{"compound": "orthorhombic Cu3GaTaTi", "space_group": "Amm2", "method": "optB86b-vdW", "remark": "doubtful: it includes the strain energy of another functional's geometry", "energy of mixing from Ti2Cu3Ga and Ta2Cu3Ga in the Cmmm structure [meV/atom]": 16.42}